Computed values

LaMg2TaO6 in P42/n / DFT (r2SCAN) / heat of formation: -3.3 eV per atom
orthorhombic Cs1 Nb3 O8 in Cmcm, orthorhombic / DFT (r2SCAN) / heat of formation: -2.9 eV per atom
rhombohedral O5 Sc2 Zn2 in R3m, rhombohedral / DFT (r2SCAN) / total magnetic moment per atom: 0.0 μB per atom
tetragonal Ge1 S4 Zn2 in I-42m, tetragonal / DFT (r2SCAN) / volume: 21 Å3/atom
rhombohedral Co8 Si3 V12 Zn1 in R-3m, rhombohedral / DFT (r2SCAN) (remark: the magnetic order is undecided) / maximum on-site magnetic moment: 0.81 μB / saturation magnetization: 0.54 T / magnitude of the spin polarization at the Fermi level: 66 % / energy of the lowest non-ferromagnetic order relative to the ferromagnetic state: 0.0 meV per magnetic atom
orthorhombic Ca2 Ga2 La1 O8 Y1 in Pmc2_1, orthorhombic / DFT (r2SCAN) / modulus of rigidity (G): 51 GPa / Young's modulus E: 135 GPa
Li4Sr4Sb3As in Pm / DFT (r2SCAN) / total magnetic moment per atom: 0.0 μB per atom
triclinic Co1 Ni3 O6 in P-1, triclinic / DFT (r2SCAN) / volume: 9 Å3/atom
ZnHfZrN3 in Cm / DFT (r2SCAN) / mass per unit volume: 7.83 g/cc / E_compound − E_competing phases: 99 meV/atom / cohesive energy per atom: 6.02 eV per atom / Fermi-level density of states: 0.06 per eV per atom
double perovskite La2MgMnO6 / r2SCAN+U / maximum on-site magnetic moment: 2.57 μB / saturation magnetization: 0.00 T / energy of the lowest non-ferromagnetic order relative to the ferromagnetic state: -3 meV per magnetic atom
Ba3WO6 in Cc / DFT (r2SCAN) / heat of formation: -2.9 eV per atom
CaMgPd in Pnma / DFT (r2SCAN) / volume: 22 Å3/atom
monoclinic Al2 Se5 Zn2 in P2_1, monoclinic, arsenic dopant on a selenium site / the study of a defect (r2SCAN, against HSE06's band edges) / E_form (mid-gap Fermi level, growth conditions favoring the defect): 0.97 eV
LaMoS3 in R-3, neutral Mo vacancy, Mo-rich / DFT (r2SCAN) / energy of formation: 1.4 eV
hexagonal As1 K1 Mg3 Te2 in P6_3/mmc, hexagonal, lithium dopant on a magnesium site / the study of a defect (r2SCAN, against HSE06's band edges, with one trapped carrier's self-interaction removed) / E_form (mid-gap Fermi level, growth conditions favoring the defect): 0.23 eV
(210)-oriented orthorhombic Ga1 Ni1 Sn1 surface in Cmce, orthorhombic, spin polarization neglected / DFT (r2SCAN) / WF: 4.3 eV
tetragonal Be1 P4 Si2 Zn1 in I-4, tetragonal / hybrid DFT (HSE06) / calculated bandgap energy: 1.9 eV
cubic Ni6 O8 Zn1 in Fm-3m, cubic / DFT (r2SCAN) / mass per unit volume: 5.30 g/cc / E_compound − E_competing phases: 158 meV/atom / cohesive energy per atom: 4.54 eV per atom / Fermi-level density of states: 0.64 per eV per atom
I-copper tungsten sulfide in I-42m, tetragonal, neutral missing sulfur atom / r2SCAN+rVV10 / M_tot(with vacancy) − M_tot(pristine): 0.00 μB
antiperovskite La3SnN / DFT (PBEsol) / total magnetic moment per atom: 0.0 μB per atom
Na6(BO4)(BO3) in P-1, (10-2) surface / DFT (r2SCAN) / E_vac − E_VBM: 3.7 eV
CaPdAs in I41md / r2SCAN+rVV10 / heat of formation: -1.1 eV per atom
SrLaTe2 in P4/mmm / r2SCAN+rVV10 / total magnetic moment per atom: 0.0 μB per atom
monoclinic Cl2 Hg1 Mg1 S4 Sc2 in C2/m, monoclinic / HSEsol / calculated smallest valence-to-conduction band separation at the same k-point: 3.25 eV / calculated E_g^SOC: 2.89 eV / mass per unit volume: 3.35 g/cc / E_compound − E_competing phases: 64 meV/atom
orthorhombic tin difluoride (SnF2) in Pbcn, orthorhombic / DFT (r2SCAN) / ε_elec from r2SCAN: 3.32
Ba4Ir9O27 in P-3m1, (0001) surface / DFT (r2SCAN) / WF: 3.8 eV
(11-20)-oriented trigonal Cu1 In6 Rh5 surface in P-3m1, trigonal / r2SCAN+rVV10 / surface energy: 1.4 J m-2
W3NiGa2C in Fd-3m, (211) surface, no spin / DFT (r2SCAN) / surface energy: 2.3 J m-2
RbTaNb2O8 in P2/c / r2SCAN+rVV10 / heat of formation: -2.9 eV per atom
(0001)-oriented rhombohedral C2 Hg2 Zr3 surface in R-3m, rhombohedral / DFT (r2SCAN) / surface energy: 1.0 J m-2
(110)-oriented tetragonal Ga3 Pt1 Ru1 surface in I4mm, tetragonal / DFT (r2SCAN) / surface energy: 1.0 J m-2
(111)-oriented cubic Pd1 Ru8 Sb8 Zn7 surface in Fm-3m, cubic / DFT (r2SCAN) (remark: on the Pd side of (111), next to Ru) / E_ads(dissociated H2, adjacent fragments, r2SCAN): -0.70 eV